Calculated properties

La2Au3AlSn4 in No. 115; PBEsol; density: 9.568 g/cm3; avg. NN distance r_NN: 2.838 Å; lattice constant a: 4.577 Å; unit-cell edge length c: 11.36 Å; d_avg (Au site to first-shell neighbours): 2.740 Å
HfNiSiAs in P4/nmm; PBEsol; density: 9.402 g/cm3; avg. NN distance r_NN: 2.513 Å; lattice constant a: 3.645 Å; unit-cell edge length c: 9.043 Å; average distance from the Ni site to its 8 nearest neighbors: 2.475 Å
Sc2VPO8 in No. 38; r2SCAN; density: 3.339 g/cm3; avg. NN distance r_NN: 1.692 Å; lattice constant a: 6.602 Å; unit cell dimension b: 5.505 Å; unit-cell edge length c: 8.206 Å; average distance from the P site to its 4 nearest neighbors: 1.545 Å
Fe2CuCo2NiGa2 in No. 115; PBEsol; density: 8.972 g/cm3; avg. NN distance r_NN: 2.480 Å; lattice constant a: 3.684 Å; unit-cell edge length c: 6.698 Å; average distance from the Cu site to its 12 nearest neighbors: 2.540 Å
Sr2AuO2I in No. 166; r2SCAN; density: 5.886 g/cm3; avg. NN distance r_NN: 2.399 Å; lattice constant a: 4.135 Å; unit-cell edge length c: 30.36 Å; average distance from the Sr site to its 3 nearest neighbors: 2.445 Å
GaAl3BP5 in No. 160; r2SCAN; density: 2.802 g/cm3; avg. NN distance r_NN: 2.246 Å; lattice constant a: 3.746 Å; unit-cell edge length c: 46.28 Å; d_avg (P site to first-shell neighbours): 2.298 Å
Pb2Bi2S5 in No. 156, ordered P3m1 structure with 21% unlike-atom pairs; rev-vdW-DF2; density: 7.060 g/cm3; avg. NN distance r_NN: 2.818 Å; lattice constant a: 4.121 Å; unit-cell edge length c: 31.75 Å [experiment: Pb2Bi2S5 (cosalite, Pnma): density = 6.76 g/cm³]
Pb2HfSe4 in No. 139; HSE06; density: 7.504 g/cm3; avg. NN distance r_NN: 2.669 Å; lattice constant a: 5.119 Å; unit-cell edge length c: 15.35 Å; average distance from the Pb site to its 9 nearest neighbors: 3.432 Å
ScPt2Cd in No. 123; PBEsol; density: 13.39 g/cm3; avg. NN distance r_NN: 2.811 Å; lattice constant a: 3.402 Å; unit-cell edge length c: 5.864 Å; average distance from the Cd site to its 10 nearest neighbors: 2.850 Å
SnReS2Se2 in No. 164; rev-vdW-DF2; density: 6.740 g/cm3; avg. NN distance r_NN: 2.563 Å; lattice constant a: 3.610 Å; unit-cell edge length c: 11.50 Å; average distance from the Re site to its 6 nearest neighbors: 2.548 Å
CuOBr in No. 33; r2SCAN+D3(BJ); density: 4.484 g/cm3; avg. NN distance r_NN: 2.008 Å; lattice constant a: 11.06 Å; unit cell dimension b: 6.704 Å; unit-cell edge length c: 12.74 Å; d_avg (Br site to first-shell neighbours): 2.364 Å
Ni3GaC in Pm-3m; r2SCAN; density: 8.149 g/cm3; avg. NN distance r_NN: 2.028 Å; lattice constant a: 3.745 Å; average distance from the Ni site to its 2 nearest neighbors: 1.873 Å
MnCo2Ge in No. 225, +1.6% (001) biaxial strain; r2SCAN; density: 8.734 g/cm3; avg. NN distance r_NN: 2.475 Å; shortest Ge–X distance (X in the first shell): 2.475 Å; largest Ge–ligand distance in the first coordination shell: 2.475 Å; relative change in the (001) interplanar spacing: -1.664 %
Pb3Zn3Se5Te in No. 156; r2SCAN; density: 5.997 g/cm3; avg. NN distance r_NN: 2.634 Å; lattice constant a: 4.176 Å; unit-cell edge length c: 24.57 Å; average distance from the Pb site to its 4 nearest neighbors: 2.986 Å
CaCdAs in No. 12; HSE06; density: 4.842 g/cm3; avg. NN distance r_NN: 2.823 Å; lattice constant a: 10.26 Å; unit cell dimension b: 4.312 Å; unit-cell edge length c: 7.196 Å; β (conventional cell): 101.4 degrees
IrTa2Ge2 in No. 12; r2SCAN; density: 14.25 g/cm3; avg. NN distance r_NN: 2.525 Å; lattice constant a: 9.463 Å; unit cell dimension b: 4.170 Å; unit-cell edge length c: 9.240 Å; β (conventional cell): 116.6 degrees